Computed values

When the reaction O-H* + HfCpCl3 → O-Hf(C5H5)Cl2* + HCl (HfCpCl3 = trichloro(cyclopentadienyl)hafnium) at a full inhibitor layer of butanethiol (bound by BuSH + OH* → C4H9S* + H2O; 3.3 per nm²) on amorphous HfO2 with 6.7 OH per nm² (1.19 nm² cell) is calculated with optB88-vdW//r2SCAN+rVV10 (remark: not checked against measurements; from a constrained structure, not a true saddle; one patch of a glass that a learned potential made), the ETS relative to the separated reactants is -0.46 eV, the activation barrier relative to the adsorbed state is 0.99 eV and the TS energy on the inhibited surface relative to that on the uninhibited surface, each at its best site is 0.73 eV.